Simulation summary

m-HfO2 (100) slab in vacuum (P21/c, 6 cation layers), 3 H2O(ads) per side per cell, cell area 27 Å² by r2SCAN+rVV10 (remark: not checked against measurements; some molecules are loosely bound and turn easily; sensitive to the arrangement of H) -> mean Bader charge of H2O bound to no cations (at the face with the lower vacuum level) 0.00 e
antipolar Pbca Hf0.5Zr0.5O2 (001) slab in vacuum (6 cation layers), indexing cell: 10.0 × 5.2 × 5.1 Å, cation order: alternating Hf/Zr planes, H2O coverage: 5 per 53 Å² cell on each face by r2SCAN+rVV10 (remark: not checked against measurements) -> average QTAIM charge of surface H2O without cation coordination -0.01 e